Simulation summary

With DFT-LDA, we obtain for a neutral H interstitial in UBiTe in P4/nmm (24-atom cell) an average DOS within approximately ±0.4 eV of the Fermi level of 2.304 states/eV per atom, a spin polarization near EF of 86.40 %, a total spin magnetic moment of the cell of 20.13 μ_B and a maximum spin magnetic moment on a single atom of 2.375 μ_B.
With hybrid DFT (HSE06), we obtain for a neutral Y vacancy in BY in R3̄m (28-atom cell) an average DOS within approximately ±0.4 eV of the Fermi level of 0.560 states/eV per atom.
With WC, we obtain for a Lu substitutional on Ba in Ba₂Nb₅O₉ in P4/mmm (1 in 4) an average DOS within approximately ±0.4 eV of the Fermi level of 0.252 states/eV per atom.
Calculations on a Pb substitutional on Pt (next to 3 Al and 5 Ru) in Al₄NiPt₄Ru₃ in Cm (1 in 12) with hybrid DFT (HSE06) yield an average DOS within approximately ±0.4 eV of the Fermi level of 0.472 states/eV per atom.
Calculations on IrPdCuGa in F-43m with DFT-LDA yield an average DOS within approximately ±0.4 eV of the Fermi level of 0.429 states/eV per atom.
With DFT-LDA, we obtain for a Mo substitutional on Pd in Cu3Au-type Cu₃Pd (25% Mo) an average DOS within approximately ±0.4 eV of the Fermi level of 0.630 states/eV per atom.
Calculations on Sn substituting for Al (next to 6 Al, 2 Cu and 4 Mo) in Mo4NiCuAl10 in Pmmm (1 in 20) with DFT (PBEsol) yield an average DOS within approximately ±0.4 eV of the Fermi level of 0.426 states/eV per atom.
Calculations on a Mn substitutional on Fe (next to 4 Co, 4 Fe and 4 Pd) in Co₂Fe₅NiPd₂ in P4/mmm (20% Mn) with mBEEF yield an average DOS within approximately ±0.4 eV of the Fermi level of 0.604 states/eV per atom, a spin polarization near EF of -55.42 %, a total spin magnetic moment of the cell of 20.8 μ_B and a maximum spin magnetic moment on a single atom of 3.778 μ_B.